Simulation summary

| crystal | symmetry | method | remark | alloy formation enthalpy from the R-3c parent compounds LaNiO3 and CeNiO3 [meV atom⁻¹] |
|---|---|---|---|---|
| LaCeNi2O6 | R32 | MS0 | doubtful: the cell and its end members may not have kept one structure | 35.22 |